PBEsol gives OsMnBaO<sub>6</sub> in P312 (parallel spin alignment) (remark: doubtful) a magnetic moment per atom of 0.28 Bohr magnetons per atom.
LDA predicts that Fe6InSi in R-3m (spins ferromagnetic) has a magnetic moment per atom of 1.22 Bohr magnetons per atom.
r2SCAN predicts that Co<sub>2</sub>UGe<sub>2</sub> in I4/mmm (ε<sub>biax</sub> = +2.4% in the (001) plane, all other strains zero) has a magnetic moment per atom of 0.85 Bohr magnetons per atom.
HSE06 predicts that GdTe2 in P4/nmm (+2% uniaxial strain along [001], other dimensions held) has a magnetic moment per atom of 2.33 Bohr magnetons per atom.
PBEsol predicts that CoNi2Cu2 in P-3m1 has a magnetic moment per atom of 0.53 Bohr magnetons per atom.
PBEsol predicts that SnMnCl<sub>6</sub> in P312 (remark: not the ground state) has a magnetic moment per atom of 0.62 Bohr magnetons per atom.
r2SCAN gives SnFeLaBaO<sub>6</sub> in Pc (magnetic moments reversed on every other (001) plane) a magnetic moment per atom of 0.00 Bohr magnetons per atom.
PBEsol gives RbOsBr6 in R-3m (at 1 GPa) (remark: doubtful: two programs disagree under PBEsol) a magnetic moment per atom of 0.36 Bohr magnetons per atom.